- Pd2Ni2TiZr (space group Cmmm), 1 + 1 superlattice: MACE-MPA-0 (machine-learned potential) cell volume per atom 15.4 Å^3/atom
- Cu3Li (space group Pm-3m): LAK average DOS within approximately ±0.4 eV of the Fermi level 0.286 states/eV per atom
- VSe2 (vanadium diselenide) (space group P-3m1): r2SCAN+SOC net magnetization 0.35 μB/atom
- Pt3RuZn (space group P2/c), 2 + 2 superlattice: DFT-r2SCAN formation enthalpy -0.08 eV per atom
- PbSnSe2, sheet, two layers, turned 180°, Pb over a deeper Se: DFT (LDA) average DOS within approximately ±0.2 eV of the Fermi level 0.292 states/eV per atom
- CoNiFeCu (space group Pmm2), 1 + 1 superlattice: LDA (VWN) average DOS within approximately ±0.4 eV of the Fermi level 0.957 states/eV per atom, spin polarization ratio near the Fermi energy -42.23 %, maximum site-projected spin moment 2.454 Bohr magnetons
- Cu2NiCoNbTi (space group P3m1), 1 + 1 superlattice: BEEF-vdW formation enthalpy -0.05 eV per atom
- SnInAu2 (space group P-6m2), 1 + 1 superlattice: MS0 formation enthalpy -0.33 eV per atom
- AlCuV (space group P4/nmm): optB86b-vdW average DOS within approximately ±0.4 eV of the Fermi level 0.590 states/eV per atom
- Au2YLaO4 (space group P-3m1), 1 + 1 superlattice: MACE-MPA-0 (machine-learned potential) isotropic shear modulus μ (Hill approximation) 27.78 GPa, isotropic Young's modulus in the Voigt–Reuss–Hill (VRH) scheme 76.56 GPa, maximum phonon frequency at Γ (simulation cell) 651.7 1/cm, Hill-averaged Poisson ratio 0.378, polycrystalline longitudinal sound velocity 4.267 km s⁻¹, aggregate shear-wave velocity VS 1.890 km s⁻¹
- PtSnSSe3 (space group Cm): rev-vdW-DF2 cell volume per atom 23.1 Å^3/atom
- InAu2Ba2 (space group Immm): PET-MAD-S 1.6 (machine-learned potential) isotropic shear modulus μ (Hill approximation) 16.13 GPa, isotropic Young's modulus in the Voigt–Reuss–Hill (VRH) scheme 42.51 GPa, maximum phonon frequency at Γ (simulation cell) 99.21 1/cm, Hill-averaged Poisson ratio 0.318, polycrystalline longitudinal sound velocity 2.675 km s⁻¹, aggregate shear-wave velocity VS 1.383 km s⁻¹
- HfSeTe (space group P-3m1): r2SCAN+D3(BJ) crystallographic density Dx 7.631 g/cm³, avg. NN distance rNN 2.734 Å, a-axis lattice constant 3.858 Å, lattice constant c 13.00 Å, Hf–neighbour distance averaged over the 6 closest atoms 2.771 Å
- Sc3Hf (space group P21/m): DFT (LDA) (remark: doubtful: the average over energy may be far from the value at the Fermi level itself, and can even change the other way) average DOS within approximately ±0.4 eV of the Fermi level 1.534 states/eV per atom
- PbZrCaBaO6 (space group Cm), 1 + 1 superlattice: DFT-PBEsol average electron effective mass 0.42 m_e
- Heusler AlCo2Ta: DFT-PBEsol incompressibility 219 GPa
- AlRe2V2W (space group Imm2), 1 + 1 superlattice: DFT-HSE06 formation enthalpy -0.15 eV per atom
- FeNi4 (space group I4/m): DFT-r2SCAN average DOS within approximately ±0.4 eV of the Fermi level 0.950 states/eV per atom, spin polarization ratio near the Fermi energy -69.99 %, maximum site-projected spin moment 3.069 Bohr magnetons
- AuNiIr3 (space group P2/m), 1 + 1 superlattice: DFT-r2SCAN formation enthalpy 0.19 eV per atom
- AgPtRh (space group P2/c), 2 + 2 superlattice: MACE-MPA-0 (machine-learned potential) cell volume per atom 15.8 Å^3/atom
- Pd3S (space group Cmcm): r2SCAN+SOC average DOS within approximately ±0.4 eV of the Fermi level 0.504 states/eV per atom
- K2RuI6 (space group Fm-3m): r2SCAN-L net magnetization 0.22 μB/atom
- tetragonal BaO2 (space group I4/mmm): rSCAN (remark: doubtful: it includes the strain energy of another functional's geometry) formation enthalpy -2.04 eV per atom; vs expt.: formation enthalpy = -628 kJ/mol, or -2.17 eV/atom
- D022 Pd3Nb (space group I4/mmm): DFT-r2SCAN average DOS within approximately ±0.4 eV of the Fermi level 0.476 states/eV per atom
- InAlK2Sb2 (space group P2/m), 2 + 2 superlattice: DFT-HSE06 calculated electronic band gap 0.69 eV
- Pt2Ir2W (space group P4/m), 1 + 1 superlattice: DFT-PBEsol average DOS within approximately ±0.4 eV of the Fermi level 0.980 states/eV per atom
- Ni2PdFe (space group P4/mmm): DFT (LDA) calculated electronic band gap 0.00 eV
- GaAlTeSSe (space group Pc), 2 + 2 superlattice: DFT-PBEsol hole eff. mass (directional harmonic avg.) 0.488 m_e
- Al3Cu2 (space group P-3m1): MACE-MPA-0 (machine-learned potential) formation enthalpy -0.17 eV per atom
- Ba2OTe (space group P4/nmm): SCAN average electron effective mass 0.38 m_e
- Ti2SeS (space group P-3m1), 4 + 4 superlattice: DFT-r2SCAN crystallographic density Dx 5.375 g/cm³, avg. NN distance rNN 2.527 Å, a-axis lattice constant 3.350 Å, lattice constant c 26.30 Å, Se–neighbour distance averaged over the 6 closest atoms 2.586 Å, S–neighbour distance averaged over the 6 closest atoms 2.491 Å
- PbAgLa2 (space group Fm-3m): AM05 cell volume per atom 29.0 Å^3/atom